Computed values

crystal & symmetry & case & method & remark & result & experiment \\
\hline
Ta3Se2 & I4/mmm & - & rev-vdW-DF2 & - & theoretical density 11.99 g cm⁻³; energy above the lowest-energy combination of other phases 31 meV per atom; D(EF) 0.42 per eV per atom & - \\
MgZn4O5 & P3m1 & - & an optimally tuned hybrid with spin-orbit coupling & - & computed VBM–CBM gap 4.07 eV & Zn0.8Mg0.2O (alloy, wurtzite, P63mc): optical gap = 3.75 eV (film, 300 K, nominal composition, Mg fraction 0.1725 by EDX, Tauc plot of absorption) \\
AlHg2AgTe4 & I-42m & - & r²SCAN+rVV10 & - & bulk modulus B 46 GPa & - \\
Fe5B3 & I4/mcm & - & r²SCAN & - & theoretical density 7.22 g cm⁻³; energy above the lowest-energy combination of other phases 12 meV per atom; energy of cohesion 5.48 eV/atom; D(EF) 0.46 per eV per atom & - \\
BeCaO2 & P212121 & temperature: 300 & HSE & - & κL along the highest-κL direction (BTE, HSE06, 300 K) 5.17 W/m-K; mean lattice contribution to the thermal conductivity at 300 K with all elements monoisotopic (Boltzmann equation, HSE06) 4.84 W/m-K; 4ph share of the total scattering rate of heat-carrying phonons at 300 K (HSE06 phonon BTE) 4.0 %; phonon mean-free-path at a normalised accumulated thermal conductivity of 0.5 at 300 K (Peierls–Boltzmann equation, HSE06) 22.8 nm; a-axis lattice thermal conductivity at 300 K (BTE, HSE06) 4.75 W/m-K; lattice thermal conductivity along the b axis at 300 K from the Boltzmann transport equation with HSE06 5.17 W/m-K & - \\
V7(PO4)6 & P-1 & - & Meep, on r²SCAN & - & wire-grid polarizer extinction ratio at 248 nm 3.0 dB; wire-grid polarizer transmittance at 248 nm 86 % & - \\
CuCo4InTe8 & F-43m & - & r²SCAN & - & shear modulus G 33 GPa; Young's modulus 86 GPa & - \\
stannite CdCu2SiTe4 & - & - & DD-RSH-CAM with spin-orbit coupling & - & computed VBM–CBM gap 1.26 eV & - \\
Dy2BaS4 & I41/amd & - & HSE & 4f levels left out & computed direct gap Eg^dir 3.05 eV; computed band gap including spin-orbit coupling 2.99 eV & - \\
rhombohedral phosphorus & - & - & phonons alone in r²SCAN, at 300 K & - & r2SCAN electron mean free path at 300 K, including any spin-orbit correction 14.8 nm; ρph(300 K) 38.72 uOhm cm & - \\
cadmium metagermanate (CdGeO3) & C2/c & - & r²SCAN & - & κph,a (300 K, r2SCAN BTE) 3.51 W/m-K; component of the lattice thermal conductivity tensor along b at 300 K (DFT-r2SCAN, BTE) 3.03 W/m-K; c-axis lattice thermal conductivity at 300 K from the Boltzmann transport equation with r2SCAN 4.02 W/m-K; phonon MFP at 50% of cumulative κL at 300 K from the Boltzmann transport equation with r2SCAN 29.6 nm; isotope-pure κph at T = 300 K, averaged over directions (BTE, r2SCAN) 3.64 W/m-K; relative weight of four-phonon processes in the scattering of heat-conducting phonons at 300 K (r2SCAN Boltzmann transport) 8.4 % & - \\
yttrium scandate (YScO3) & Ibca & - & PBE0 & without LO-TO splitting & ω_max(Γ) 645 cm⁻¹ & - \\
InMg2CuS4 & I-42m & - & HSE & - & a-axis lattice thermal conductivity at 300 K (BTE, HSE06) 8.10 W/m-K; lattice thermal conductivity along the b axis at 300 K from the Boltzmann transport equation with HSE06 8.10 W/m-K; HSE06 κph(300 K) along the crystallographic c axis from the Peierls–Boltzmann equation 6.57 W/m-K; phonon mean-free-path at a normalised accumulated thermal conductivity of 0.5 at 300 K (Peierls–Boltzmann equation, HSE06) 116.0 nm; mean lattice contribution to the thermal conductivity at 300 K with all elements monoisotopic (Boltzmann equation, HSE06) 7.66 W/m-K; 4ph share of the total scattering rate of heat-carrying phonons at 300 K (HSE06 phonon BTE) 16.3 % & - \\
zinc-blende cadmium telluride & F-43m & - & AMSET without the carriers' screening of phonons (r²SCAN's bands fitted to HSE06's, with spin-orbit coupling) & - & n-type Seebeck coefficient S (10¹⁹ cm⁻³, 900 K, AMSET) -168 μV/K; electron POP scattering rate at 900 K (undoped crystal) 89.5 per ps; relative contribution of polar optical phonons to electron scattering in the pure crystal at 900 K 94 % & - \\
NiTa2O6 & P42/mnm & - & HSE & - & computed direct gap Eg^dir 4.51 eV & - \\
Pd2LuSi & Pnma & - & G₀W₀@r²SCAN & - & G0W0 electron lifetime at 2 eV 8.1 fs; inelastic mean free path of electrons at 2 eV from one-shot GW 1.9 nm; inelastic mean free path of electrons at 5 eV from one-shot GW 0.7 nm; τh at 2 eV (G₀W₀) 8.5 fs; inelastic mean free path (IMFP) of 2 eV holes from G₀W₀ 1.8 nm & - \\
CdZnGe2As4 & I-4 & - & r²SCAN+rVV10 & - & shear modulus G 37 GPa; Young's modulus 93 GPa & - \\
ordered Ga0.5Al0.5Cl2(100) slab & P21/c & - & r²SCAN & - & surface energy 0.07 J/m^2 & - \\
In2AuY & Cmcm & - & r²SCAN & - & bulk modulus B 84 GPa & - \\
Hg3I2 & Fdd2 & - & r²SCAN+D4 & - & magnetic moment 0.00 μB per atom & - \\
B2 ruthenium aluminide(310) slab & Pm-3m & - & r²SCAN & - & E_vac − EF 4.18 eV & - \\
PtSr4O6 & R-3c & - & HSE & - & computed direct gap Eg^dir 3.95 eV; computed band gap including spin-orbit coupling 3.92 eV & - \\
Sr3Fe2MoO9 & P-3c1 & temperature: 300 & r²SCAN+U & - & four-phonon contribution to the total scattering rate of heat-carrying phonons at 300 K (BTE, r2SCAN+U) 19.7 %; MFP above which phonons contribute half of κL at 300 K from the Boltzmann transport equation with r²SCAN+U 1.6 nm & - \\
CsCl-type ZnMn & - & - & r²SCAN & - & magnetic moment 0.00 μB per atom & - \\